First-principles data

Compound	Functional	Specific GB resistivity γ [fΩ m²]
(213̄0) grain boundary in Ru with C at interstitial site 1, in a 2-fold supercell	LDA (SIESTA, unrelaxed, minimal basis)	0.4289
(213̄0) ruthenium grain boundary (form 2) containing a monovacancy on the spacious lattice site	r2SCAN (our DFT code, on a learned potential's structure)	0.8666